Pt4TiSi3 (Pm), -2.4% biaxial strain in the (010) plane, other dimensions held by DFT-PBE -> DOS near E$_{F}$ (about ±0.2 eV) 0.343 states/eV per atom
Pt$_{6}$GeSi$_{2}$ (P$\bar{6}$, No. 174), ε$_{biax}$ = +3% in the (0001) plane, all other strains zero by DFT-PBEsol -> DOS near E$_{F}$ (about ±0.2 eV) 0.206 states/eV per atom, elastic strain energy 36.97 meV/atom, mean in-plane normal stress in the tension-positive convention 12.37 GPa
D022 VPt3 (I4/mmm) by r2SCAN+rVV10 (remark: not the ground state) -> DOS near E$_{F}$ (about ±0.2 eV) 0.769 states/eV per atom, average v$_{F}$ 3.742 10⁵ m/s, spin polarisation in the vicinity of the Fermi level 45.56 %, maximum site-projected spin moment 1.330 Bohr magnetons [measured: VPt3 (phase not stated): ordered moment = 1 μB (for V, 1.7 K, atomically ordered)]
body-centered cubic titanium by DFT (LDA) -> DOS near E$_{F}$ (about ±0.2 eV) 2.283 states/eV per atom, average v$_{F}$ 2.997 10⁵ m/s
ordered Si$_{0.5}$Ge$_{0.25}$Sn$_{0.25}$ (P3m1, No. 156), -4.5% equibiaxial strain in (0001) by DFT (LDA) -> DOS near E$_{F}$ (about ±0.2 eV) 0.256 states/eV per atom, elastic strain energy 40.83 meV/atom, mean in-plane normal stress in the tension-positive convention -6.542 GPa
niobium(IV) sulfide, freestanding sheet by rev-vdW-DF2 -> DOS near E$_{F}$ (about ±0.2 eV) 0.887 states/eV per atom, mean 2D Young's modulus 91.92 N/m
MnFeAl$_{2}$Sn$_{2}$ (P$\bar{4}$m2, No. 115) by AM05 -> DOS near E$_{F}$ (about ±0.2 eV) 0.816 states/eV per atom, spin polarisation in the vicinity of the Fermi level -61.85 %, maximum site-projected spin moment 1.747 Bohr magnetons
NiAs-type platinum monobismuthide (P6$_{3}$/mmc, No. 194) by MS2 -> DOS near E$_{F}$ (about ±0.2 eV) 0.468 states/eV per atom, average v$_{F}$ 8.888 10⁵ m/s
Cu3In5Al (P3m1), on the lattice of Pt3In5Al by PW91 -> DOS near E$_{F}$ (about ±0.2 eV) 0.345 states/eV per atom
GaGe (F$\bar{4}$3m, No. 216) by optB86b-vdW -> DOS near E$_{F}$ (about ±0.2 eV) 0.594 states/eV per atom, average v$_{F}$ 7.437 10⁵ m/s
FeNi (Pm-3m) by DFT-PBEsol -> DOS near E$_{F}$ (about ±0.2 eV) 1.565 states/eV per atom, spin polarisation in the vicinity of the Fermi level -82.53 %, maximum site-projected spin moment 2.683 Bohr magnetons, E − E(CuPt-type) 96.36 meV/atom [measured: Fe0.5Ni0.5 (alloy, Fm-3m): ordered moment = 2.6 μB (for Fe, neutron diffraction and magnetometry)]
Ni$_{3}$Ag$_{3}$Sn$_{2}$ (R3m, No. 160), at p = 20 GPa by DFT-PBEsol -> DOS near E$_{F}$ (about ±0.2 eV) 0.423 states/eV per atom
MoNbP4Ta2 (P3m1) by rSCAN -> DOS near E$_{F}$ (about ±0.2 eV) 0.300 states/eV per atom
rock-salt titanium(IV) carbide (Fm$\bar{3}$m, No. 225), at p = 4 GPa by DFT-r2SCAN -> DOS near E$_{F}$ (about ±0.2 eV) 0.128 states/eV per atom, melting temperature 3374 K [measured: TiC (Fm-3m) at ambient pressure: melting point = 3140 °C, or 3413 K (approximate)]
CaZn$_{5}$ (P6/mmm, No. 191) by RPBE -> DOS near E$_{F}$ (about ±0.2 eV) 0.361 states/eV per atom
Si$_{2}$CGe (P$\bar{4}$m2, No. 115), -1% axial strain in the [110] direction by DFT-PBE (remark: doubtful) -> DOS near E$_{F}$ (about ±0.2 eV) 0.091 states/eV per atom
ordered HfSi$_{0.5}$Ge$_{0.5}$ (Pmmm, No. 47), in the unit cell of Ti$_{2}$SiGe by DFT-PBE -> DOS near E$_{F}$ (about ±0.2 eV) 0.346 states/eV per atom
ZrTe2 (P-3m1), at 2 GPa by PBE+D3(BJ) -> DOS near E$_{F}$ (about ±0.2 eV) 0.349 states/eV per atom, average v$_{F}$ 5.728 10⁵ m/s, free-carrier plasma energy averaged over all directions 3.538 eV, basal-plane Drude plasma energy ħω_p 3.987 eV, intraband plasma frequency ω$_{p}$ (E ∥ c) 2.398 eV, directionally averaged resistivity–mean free path product 24.24 10⁻¹⁶ Ω m²
GaIn$_{2}$Sb$_{2}$As (P3m1, No. 156) by DFT-PBE -> DOS near E$_{F}$ (about ±0.2 eV) 0.107 states/eV per atom
HfN (F-43m) by MS2 -> DOS near E$_{F}$ (about ±0.2 eV) 0.314 states/eV per atom, average v$_{F}$ 7.634 10⁵ m/s, relative energy (rocksalt phase = 0) 332.3 meV/atom
CaIn$_{2}$ (P6$_{3}$/mmc, No. 194), ε$_{biax}$ = +1.5% in the (10$\bar{1}$0) plane, all other strains zero by DFT-PBE -> DOS near E$_{F}$ (about ±0.2 eV) 0.173 states/eV per atom
Cr$_{3}$TlB$_{4}$ (Pmmm, No. 47) by DFT-PBE -> DOS near E$_{F}$ (about ±0.2 eV) 0.582 states/eV per atom, spin polarisation in the vicinity of the Fermi level -0.20 %, maximum site-projected spin moment 0.585 Bohr magnetons
WNbSiGe (Pmm2) by DFT-r2SCAN -> DOS near E$_{F}$ (about ±0.2 eV) 0.490 states/eV per atom
ordered Hf$_{0.5}$Zr$_{0.5}$N (R$\bar{3}$m, No. 166), -0.75% equibiaxial strain in (0001) by DFT-r2SCAN -> DOS near E$_{F}$ (about ±0.2 eV) 0.294 states/eV per atom, average v$_{F}$ 8.730 10⁵ m/s